beta-mercury sulfide (F-43m, No. 216)
functional: r²SCAN+rVV10
shear modulus μ: 13 GPa
Young's modulus (Y): 36 GPa

trigonal MgIBr (P3m1, No. 156)
functional: r²SCAN+rVV10
shear modulus μ: 11 GPa
Young's modulus (Y): 29 GPa

rhombohedral Y2SnSe4 (R-3m, No. 166)
functional: r2SCAN
shear modulus μ: 13 GPa
Young's modulus (Y): 33 GPa

cubic WFe2Zn (Fm-3m, No. 225)
functional: r2SCAN
shear modulus μ: 101 GPa
Young's modulus (Y): 255 GPa